First-principles data

Compound	Space group	Case	Functional	Remark	Density of states within about 0.2 eV of the Fermi level [states/eV per atom]	Energy relative to the unstrained cell [meV/atom]
Cd1 Cu2 O4 Sn1	No. 164	(10-10) plane strained biaxially by +1%	PBEsol	doubtful	0.431	1.619